Task: estimate the PBEsol result for the band of the symmetric Hf-N stretch of N bonded to two C and Hf (mixed with the rock of CH3 bonded to N; symmetric N-C stretch of CH3 bonded to N; one mode per cell) at the reacting site after the step Ge-H* + Hf(NMe2)4 → Ge-Hf(NMe2)3* + HNMe2 on H–Ge(111) (one Ge–H bond per surface Ge) (simulation cell of 1.2 nm²) (remark: the product may have lower forms).
Answer: harmonic wavenumber 522 cm⁻¹

Q: What does r2SCAN+rVV10 give for a loss peak (mostly the symmetric O-H stretch of hydrogen-bonded OH2 bonded to La) in the infrared difference spectrum (after less before, reacting groups only, field normal to the surface, 20 cm-1 line width) of the step La-O-H* + HfCl4 → La-O-HfCl3* + HCl (earlier: LaCp3 binds at O-H and loses Cp as CpH, then H2O replaces the grafted group's Cp with OH, releasing CpH (twice)) on OH-terminated α-cristobalite SiO2(101) with 4.9 single Si-OH groups per nm² (simulation cell of 1.6 nm²) (remark: such values missed their lab check in r2SCAN+rVV10; other bonds also changed, which the equation doesn't show; the product may have lower forms)?
A: The harmonic wavenumber is 3598 cm⁻¹.

Task: estimate the PBEsol result for the band of the bend of OH bonded to Ga and In (mixed with the bend of OH bonded to two Zn; the 3rd highest in wavenumber of 3 such; one mode per cell) at the reacting site after the step O-H* + AlMe3 → O-AlMe2* + CH4 on a-InGaZnO4 (6.9 OH/nm²) (simulation cell of 1.2 nm²) (remark: such values missed their lab check in r2SCAN+rVV10; one small patch, and a learned potential made the glass; the product may have lower forms).
Answer: harmonic wavenumber 739 cm⁻¹

Task: estimate the r2SCAN result for the Al_Ga–v_Ga complex in GaN (charge -3, C1 symmetry, further mode above the host's phonon bands: the 2nd highest of 3, largest on an N with 3 Ga as neighbours).
Answer: harmonic wavenumber 792 cm⁻¹

Task: estimate the HSE06 at r2SCAN's lattice result for the B_Si–Sc_Si complex in 4H-CSi (P63mc, No. 186) (4H polytype, charge 0, C1 symmetry, local vibrational mode: the highest of 3, mainly a stretch of C-B) (remark: may lie within the host's longitudinal optical band).
Answer: harmonic wavenumber 987 cm⁻¹

Q: What does rev-vdW-DF2 give for the band of the antisymmetric deformation of SiH3 bonded to Ge (2 modes per cell) at the reacting site after the step SiH3CH3(g) → SiH3* + CH3* (at the two atoms of one dimer (bare Si and bare Ge)) on Si (001) (2×1 phase, H-capped elsewhere) (simulation cell of 2.4 nm²) (remark: the product may have lower forms)?
A: The harmonic vibrational frequency (intensity-weighted average) is 907 cm⁻¹.

Q: What does rev-vdW-DF2 give for the band of the Al-O stretch of O bonded to Al, C and Ru (one mode per cell) at the reacting site after the step AlMe2(OiPr) → AlMe(OiPr)* + Me* on bare Ru(0001) (1.0 nm² cell) (remark: such values missed their lab check in r2SCAN+rVV10; the product may have lower forms)?
A: The harmonic wavenumber is 493 cm⁻¹.

Q: What does PBEsol give for the band of the antisymmetric stretch of H bonded to Mo and Si (mixed with the symmetric stretch of H bonded to Mo and Si; one mode per cell) at the reacting site after the step SiH2Cl* → SiH2* + Cl* (earlier: SiH2Cl2 dissociates at its bond to Cl) on Mo(110) with no preadsorbed species (simulation cell of 1.1 nm²) (remark: such values missed their lab check in r2SCAN+rVV10; the product may have lower forms)?
A: The harmonic wavenumber is 1020 cm⁻¹.

Q: What does HSE06 at r2SCAN's lattice give for the P_Ge–F_i complex in zincblende GeSi (an ordered alloy, charge 0, C3v symmetry, local vibrational mode: the 2nd highest of 5, 2-fold degenerate)?
A: The harmonic vibrational frequency (64-site supercell, single k-point) is 447 cm⁻¹.

Q: What does RPBE at r2SCAN's lattice give for the Hf_Al–O_i complex in alpha-Al2O3 (R-3c, No. 167) (charge -1, C1 symmetry, local vibrational mode: the highest of 3) (remark: its lab check passed, but had no case like this)?
A: The harmonic vibrational frequency (80-site supercell, single k-point) is 973 cm⁻¹.

Task: estimate the r2SCAN result for a N_O center in cubic O3Sc2 (Ia-3, No. 206) (charge +4, C1 symmetry, local vibrational mode: the highest of 2) (remark: its lab check passed, but had no case like this).
Answer: harmonic wavenumber 1097 cm⁻¹ and harmonic wavenumber after ¹⁴N → ¹⁵N isotopic substitution at the defect N atom 1076 cm⁻¹

Task: estimate the RPBE at r2SCAN's lattice result for the Si_Al–v_N complex in AlN (charge -1, Cs symmetry, local vibrational mode: the 2nd highest of 2, in a phonon gap) (remark: its lab check passed, but had no case like this).
Answer: harmonic wavenumber 592 cm⁻¹

Q: What does PBEsol at r2SCAN's lattice give for the Al_Zn–Cu_Zn complex in OZn (charge 0, C1 symmetry, local vibrational mode: the highest of 7, mainly a stretch of O-Al) (remark: its lab check passed, but had no case like this; the structure may be metastable in r2SCAN)?
A: The harmonic wavenumber is 732 cm⁻¹.

Q: What does rev-vdW-DF2 give for the band of the bend of OH bonded to two Hf (mixed with the bend of CH bonded to two C and Hf; one mode per cell) at the reacting site after the step O-H* + HfCp2Cl2 → O-Hf(C5H5)2Cl* + HCl on hydroxylated monoclinic HfO2(-111) slab carrying 2.3 bridging and 2.3 terminal OH groups per square nanometer (simulation cell of 1.3 nm²) (remark: such values missed their lab check in r2SCAN+rVV10; the product may have lower forms)?
A: The harmonic wavenumber is 972 cm⁻¹.

Q: What does rev-vdW-DF2 give for the band of the antisymmetric deformation of CH3 bonded to Si (mixed with the antisymmetric deformation of CH3 bonded to N; umbrella of CH3 bonded to N; 7 modes per cell) at the reacting site after the step SiMe3(NMe2) → SiMe3* + NMe2* on clean GaAs(110) (simulation cell of 1.4 nm²) (remark: the product may have lower forms)?
A: The harmonic vibrational frequency (intensity-weighted average) is 1393 cm⁻¹.

Task: estimate the RPBE at r2SCAN's lattice result for N on O's site next to Zr on La's site in hexagonal La2O3 (P-3m1) (charge 0, at a 4-fold site of O, C3v symmetry, local vibrational mode: the highest of 2, mainly a stretch of Zr-N) (remark: its lab check passed, but had no case like this).
Answer: harmonic wavenumber 714 cm⁻¹